First-principles data

crystal  space group  method  Na-site bond distance averaged over the first neighbor shell [Å]
Na4SiCN4  No. 12  r²SCAN  2.566